- I6 Pu1 Sb1 (C2): r2SCAN+rVV10 E_hull 13 meV/atom
- F6 H1 Hg1 K1 (P-1): DFT-r2SCAN absolute value of the nuclear quadrupole coupling constant of mercury 129 MHz, highest NQR transition frequency for Hg 65.5 MHz, EFG tensor eigenvalue Vzz for H 0.61 ×10²¹ V/m², absolute value of the nuclear quadrupole coupling constant of hydrogen 0.042 MHz, highest NQR transition frequency for H 0.034 MHz
- Ga2 Ir1 Ni2 Pt1 Ti2 (Pm): DFT-r2SCAN total spin mag. moment incl. SO coupling 0.15 μB per formula unit
- Au3 Ca2 Cu1 Ga4 (P-4m2): DFT-r2SCAN shear modulus G 19.1 GPa, Young's modulus E 53.2 GPa, Poisson's ratio ν 0.39, universal anisotropy 0.50